- Ag₈Ta₇PoF₄₈ (Cmmm, orthorhombic): r2SCAN (remark: the magnetic order is undecided) net magnetization 0.0 μ_B/atom
- WAs₆O₁₂ (R-3, rhombohedral): r2SCAN net magnetization 0.0 μ_B/atom
- TlNdS2 (R-3m): r2SCAN+rVV10 (remark: 4f moments left out) net magnetization 0.0 μ_B/atom
- bismuth oxide iodate (Pca2₁, orthorhombic): r2SCAN+D4 net magnetization 0.0 μ_B/atom
- Pd₄CuAg (P-3m1, trigonal): r2SCAN-L net magnetization 0.0 μ_B/atom
- Ta₈Pt₂C₇ (P4/mmm, tetragonal): r2SCAN net magnetization 0.0 μ_B/atom
- Mg₃Co₆IrZnP₆ (R-3m, rhombohedral): r2SCAN net magnetization 0.0 μ_B/atom
- Au₃Ge₂P₄ (C2/c, monoclinic): r2SCAN net magnetization 0.0 μ_B/atom